Formula, Symmetry, System, Method, Result
WNbGeSi3, Pm, -, r2SCAN+rVV10, "near-Fermi-level density of states (DOS, window half-width ≈ 0.4 eV) 0.237 states/eV per atom"
IrSbS, Pmn21, "B substituting for S, 1 in 8", PET-OMat-S (machine-learned potential), substitution energy E_sub 2.90 eV
AgCuAl2(11-20), #187, 7.1 Å slab, r2SCAN+SOC, calculated band-gap energy 0.00 eV
ordered Sn0.25Ge0.5Si0.25O2, #35, "bismuth dopant on a germanium site (site 1 of 2), 1 out of 4", DFT (LDA), calculated largest Eg near the Fermi energy 0.628 eV; calculated gap between the highest occupied and lowest unoccupied levels 0.000 eV
VMoW2O10, #8, -, DFT-PBEsol, magnetic moment per atom 0.11 Bohr magnetons per atom
Ti5Al2C3 MAX phase, -, -, DFT-r2SCAN, "near-Fermi-level density of states (DOS, window half-width ≈ 0.4 eV) 0.319 states/eV per atom"
ordered Ge1.5Si1.5N4, #174, "neutral vacancy on the germanium sublattice, simulation box of 28 atoms", DFT-HSE06, calculated largest Eg near the Fermi energy 1.793 eV; calculated gap between the highest occupied and lowest unoccupied levels 1.617 eV; net spin magnetic moment per cell 4 μB; max. atomic spin moment ms 0.625 μB
Ga3AlP2As2, Cm, "(010) surface, 9.8 Å film", HSE06@PBE, calculated band-gap energy 1.48 eV